When A15 Zr3Sn (space group Pm-3n, No. 223) is calculated with r2SCAN meta-GGA, the density ρ is 7.28 g cm⁻³, the signed distance to the hull of all other phases (positive above) is 24 meV atom⁻¹, the cohesive energy is 5.48 eV/atom and the DOS at the Fermi level is 1.00 per eV per atom.